Calculated properties

Task: estimate the DFT-r2SCAN result for Ta4InSnC2 (P-6m2).
Answer: occupation n_5s per Sn atom 1.4, band center ε_5s − E_F of occupied Sn states -8.45 eV, occupation n_5p per Sn atom 2.8, band center ε_5p − E_F of occupied Sn states -4.34 eV, occupation n_2p per C atom 3.2 and band center ε_2p − E_F of occupied C states -5.36 eV